Compound & Symmetry & System & Theory & Result \\
\hline
ZrB2 & P6/mmm & added Ni atom, having taken the site of one B, which it pushed off & r2SCAN & magnetic moment of Ni 0 μB; relaxation volume 20.4 Å³; shortest Ni-B distance 1.95 Å \\
Mo3Al & Pm-3n & vacancy-mediated Ni diffusion, replacing molybdenum, with a molybdenum-site vacancy as its partner & r2SCAN & magnetic moment of Ni (at the transition state) 0 μB; relaxation volume (at the transition state) -4.0 Å³; shortest Ni-Mo distance (at the transition state) 2.40 Å; shortest Ni-Al distance (at the transition state) 2.46 Å \\
NbC (niobium carbide) & Fm-3m & vacancy-mediated Ni diffusion, replacing niobium, with a niobium-site vacancy as its partner & optB86b-vdW on r2SCAN geometries & magnetic moment of Ni (in the lowest state) 0 μB \\